Calculated properties

1. Y3Ir gate electrode on HfO2: r²SCAN (remark: a learned potential made the glass; this method failed a lab check: effective work function on HfO₂) effective work function 3.29 eV
2. Ta3Ni on amorphous HfO2: r²SCAN (remark: a learned potential made the glass; this method failed a lab check: effective work function on HfO₂) effective work function 3.85 eV
3. W3Cu gate electrode on SiO2: r²SCAN (remark: a learned potential made the glass) effective work function 4.20 eV, work function of the parted electrode 4.26 eV, unrelaxed work of separation 1.62 J/m²
4. MoOs on amorphous Al2O3: r²SCAN (remark: a learned potential made the glass; this method failed a lab check: effective work function on HfO₂) effective work function 4.19 eV